[r2SCAN+rVV10] amorphous Ta2O5 with 4.7 OH per nm², reaction SiMe3(NMe2) → SiMe3* + NMe2* (SiMe3(NMe2) = (dimethylamino)trimethylsilane), 1.27 nm² cell (remark: one patch of a glass that a learned potential made; the slab has a lower form): Bader charge on the reacting Ta atom in the transition state = 3.00 e, Bader charge on the reacting O atom in the transition state = -1.34 e, Bader charge on the reacting Si atom in the transition state = 3.00 e, Bader charge on the reacting N atom in the transition state = -1.34 e